DFT results

HgAl₂S₄ (mercury aluminum sulfide) (space group Pc, #7) by HSE06 -> calculated minimum direct band gap 3.29 eV
Hg2Cd9 (space group P-6m2) by r²SCAN+rVV10 -> volume 22.0 Å³/atom
CrSnF7 (space group P21/c) by r²SCAN -> maximum magnetic moment on an individual atom 2.38 μ_B, magnetisation μ_0M 0.00 T, lowest energy among non-FM spin configurations, referenced to FM -14 meV per magnetic atom
Ta4W3As2 (space group I4/mmm) by r²SCAN -> formation energy -0.27 eV/atom